Calculated properties

| Formula | Case | Functional | Remark | Result |
|---|---|---|---|---|
| bare InAs(110) | reaction NH3 → NH2* + H* (dissociative adsorption), 1.57 nm² cell | rev-vdW-DF2//r²SCAN+rVV10 | r2SCAN+rVV10 missed its lab check on barriers | activation barrier (from the adsorbed state) 2.02 eV; transition-state energy (relative to the separated reactants) 1.03 eV; reverse barrier 0.40 eV |
| Si3N4(0001) (beta phase) with surface concentrations of 6.0 × 10¹⁴ F/cm² and 6.0 × 10¹⁴ NH/cm² | ligand transfer F* + HBr → Br* + HF, which hands Br to a top Si atom (originally bonded to 3 N and 1 F), 1.50 nm² surface cell | ωB97M-V//r²SCAN+rVV10 | r2SCAN+rVV10 missed its lab check on barriers | activation barrier (from the adsorbed state) 2.23 eV; transition-state energy (relative to the separated reactants) 1.97 eV; reverse barrier (from the adsorbed products) 1.51 eV; overall barrier (largest rise from any state to a later one, desorption included) 2.23 eV |
| bare Ge(111), with adatoms and rest atoms (2×2) | etch step Cl2(g) → 2 Cl (each on 1 Ge) (Cl2 breaking its Cl-Cl bond), 1.66 nm² cell | r²SCAN+rVV10 | not checked against measurements; no saddle was found | activation barrier (from the start of the path) 0.00 eV |
| H-terminated Si(111) (one H per surface Si atom) | etch step (*Si)3Si• + IF5(g) → (*Si)3SiF + IF4(g) (the dangling bond taking F from IF5), 1.15 nm² surface cell | rev-vdW-DF2//r²SCAN+rVV10 | r2SCAN+rVV10 missed its lab check on barriers; semilocal DFT tends to lower or remove radicals' barriers | activation barrier (from the adsorbed state) 0.15 eV; transition-state energy (relative to the separated reactants) -0.39 eV |
| hydroxylated monoclinic-phase HfO2(-111) at 2.3 terminal plus 2.3 bridging OH per nm² | reaction O-H* + O-Mg(OH)* → (O)2Mg* + H2O (condensation; following O-H* + MgCp2 → O-Mg(C5H5)* + CpH and then O-Mg(C5H5)* + H2O → O-Mg(OH)* + CpH; the grafted Mg is bonded to two O and one OH of the surface), 1.31 nm² supercell | RPBE//r²SCAN+rVV10 | not checked against measurements | activation barrier 1.04 eV; reverse barrier (from the adsorbed products) 0.05 eV; overall barrier (largest rise from any state to a later one, desorption included) 1.91 eV |
| a-SiO2 slab with a surface OH concentration of 4.1 per nm² | reaction O-H* + SiH3(NsBu2) → O-SiH3* + HNsBu2 (first ligand exchange; NsBu2 = di-sec-butylamido), 1.45 nm² supercell | rev-vdW-DF2//r²SCAN+rVV10 | r2SCAN+rVV10 missed its lab check on barriers; one patch of a glass that a learned potential made | activation barrier (from an intermediate) 0.14 eV; transition-state energy (relative to the separated reactants) -1.00 eV; reverse barrier (largest rise from a minimum to a saddle) 0.29 eV; overall barrier (largest rise from any state to a later one, desorption included) 0.63 eV |
| a-In2O3 | reaction In-O + NH3 → In-NH2 + H-O of one molecule with one In-O bond, for one 2.15 Å In–O linkage taken as typical, its attacked In having 5 bonds to O and its outgoing O bridging 4 In at 99°, 102° and 107° to the linkage | PBE0-D3(BJ) on r²SCAN+rVV10 geometries | barely checked against measurements; a learned potential made the glass; other bonds change too; probably about 0.2 eV too low, to judge by coupled cluster on molecules; the search is unsure in glasses with a metal; includes the molecule's move from another atom, where it may react more easily; next to no barrier is left with zero-point energy; the attacked bond doesn't fully break | activation barrier (from the molecule's lowest state beside the bond) 0.00 eV |
| hydroxyl-covered β-Ga2O3(010) surface bearing 5.8 terminal and 5.8 bridging OH groups nm⁻² | reaction O-In(acac)2* + H2O → O-In(OH)(acac)* + Hacac (co-reactant's ligand exchange; following O-H* + In(acac)3 → O-In(acac)2* + Hacac; the grafted In is bonded to one O and two OH of the surface), 1.37 nm² surface cell | HSE06-D3(BJ)//r²SCAN+rVV10 | r2SCAN+rVV10 missed its lab check on barriers; a higher saddle may lie on the way; a lower path may exist; the barrier may be largely the molecule's release from another site; the reference surface relaxed to a lower form | activation barrier (from the adsorbed state) 1.69 eV; transition-state energy (relative to the separated reactants) 0.82 eV; reverse barrier (from an intermediate) 0.41 eV |